Calculated properties

compound, symmetry, case, method, remark, result
tetragonal strontium titanium trioxide, -, "Os at the Ti position, net spin moment: 1 μB for charge +3, 2 μB for charge +2", r²SCAN, depends on the cell's size; may include a distortion of the host itself; such values missed their lab check, "structural relaxation energy of the q = +3 state from the atomic positions of the q = +2 state 0.69 eV; S (q = +3, from the q = +2 geometry) 14; ħΩ (charge +3, +3/+2 configuration coordinate) 36 meV; structural relaxation energy of the q = +2 state from the atomic positions of the q = +3 state 0.72 eV; S (q = +2, from the q = +3 geometry) 14; ħΩ (charge +2, +3/+2 configuration coordinate) 37 meV"
cubic boron monophosphide, -, "Bi at the P position, using elemental reference phases for the atomic chemical potentials", rev-vdW-DF2 with HSE06 band edges, not converged with the cell's size; not checked against measurements, formation energy for EF in the middle of the band gap 4.10 eV; most stable charge state with the Fermi level at midgap 0.00 e
zinc-blende aluminium arsenide, F-43m, "Si–vacancy defect pair (Si_Al–V_Al), lowest-energy structure taken separately for each charge", HSE06, it may have changed its form; not checked against measurements, "ΔEf at -2% biaxial strain in the (001) plane, lowest-energy defect orientation, q = -1, EF = E_VBM -332 meV"
Si dangling bond (backed by three C) with added OH near the interface of SiO2 on the polar faces of 4H-SiC (model 2), -, "0.8 Å deep in 4H-SiC, interface 1, Si-face (0001) 4H-SiC/SiO2", HISS, one site in one model; shallow levels aren't counted; a lower structure may be missing; its depth differs with its charge, energetically favored charge state across the whole 4H-SiC bandgap 0.00 e
"rearranged form of amorphous HfO2 with F, then modified (O replaced by 2 F: 2.5 per nm²)", -, "recoil ejection of HfF4 from the surface, kick along the outward normal to the group HfF4 as a whole with ligands that it shared with its neighbours, which has 1 Hf-F, 1 Hf-O and 3 F-Hf bonds to the surface and whose Hf lies 1.86 Å below the highest atom, 1.19 nm² cell at 0 K", r²SCAN, a learned potential made the glass, d(Hf–F) for the bond to the surface before the kick 2.17 Å; d(Hf–O) for the bond to the surface before the kick 1.95 Å; mean d_F-Hf to the surface prior to the kick 2.14 Å; mean d_Hf-F within the group before the kick 2.04 Å; pre-recoil total Bader charge of the fragment -0.12 e; Bader effective charge of the struck hafnium atom before momentum transfer 2.76 e
gaseous SbMe2(iPr), -, name: isopropyldimethylantimony, binary-encounter-Bethe (BEB) theory on G0W0 levels//ωB97X-D3(BJ), this method missed its lab check, σ_max (total electron-impact ionization) 20.8 Å²
H2(ads) → 2 H(ads) on Mo(110) covered with 1.8 CH2CHCHCH2 nm⁻², -, simulation cell of 1.12 nm² in the surface plane, r2SCAN+rVV10//rev-vdW-DF2, the same calculation in rev-vdW-DF2 missed its lab check on clean surfaces' barriers; the layer has a lower arrangement that the search missed; the clean surface's value is doubtful, "transition-state energy relative to that on the clean surface, both referenced to the gas phase 0.00 eV"
Al(CH2CHCH2)(CH3)2 adsorbed on the Al-terminated NiAl(100) surface, -, -, detailed balance with unit sticking on rev-vdW-DF2, this method missed its lab check on binding energies, log₁₀ of the desorption rate coefficient in s⁻¹ at 200 °C -8.9; log₁₀ of the desorption rate coefficient in s⁻¹ at 300 °C -3.9; log₁₀ of the desorption rate coefficient in s⁻¹ at 400 °C -0.5